Computed values

Calculations on a Cl-on-S substitution in monoclinic S2 Sc6 Se1 Te3 (space group C2/m) (16.7% Cl substitution) with r²SCAN yield a density of states N(E) averaged over approximately E$_F$ ± 0.4 eV of 0.414 states/eV per atom.

Calculations on the (101) surface plane of tetragonal Li4 S1 Se1 (space group P4/mmm) (16.7 Å thick film) with GGA-PBEsol yield a surface energy γ of 0.35 J m⁻².

With PET-OMat-S (machine-learned potential), we obtain for La substituting for Sc (8-fold site) in Sc4AgZnGa2 (space group R-3m) (1 in 16) a substitution energy E$_{sub}$ of 0.76 eV.

With GGA-PBEsol, we obtain for a neutral La-on-Y antisite in La5Y3Sb8 (space group R-3m) (32-atom cell, from the pure elements) a formation energy of -0.07 eV.